bare Mo(110) versus 4H-SiC(0001), with one OH on each top Si atom, initial uptake of MoCl5 after the inhibitor aniline (100 Pa; a full layer wherever it stays), p_precursor = 10 Pa
functional: transition-state theory on r2SCAN+rVV10 (no better than guessing on published processes)
remark: this method missed its lab check on sticking probabilities; first steps on ideal surfaces, not a film's selectivity; the limits are for a further step that takes 1 s or no time; this approach missed its lab check on selectivity; uptake on hydroxylated SiC may be too high
lower bound of log10 of the Mo(110)-to-hydroxylated-SiC uptake-rate ratio at 400 °C: 6.1
lower bound of log10 of the Mo(110)-to-hydroxylated-SiC uptake-rate ratio at 550 °C: 5.2
upper-bound log₁₀ uptake-rate ratio, Mo(110)/hydroxylated SiC, at 400 °C: 7.9
upper-bound log₁₀ uptake-rate ratio, Mo(110)/hydroxylated SiC, at 550 °C: 7.6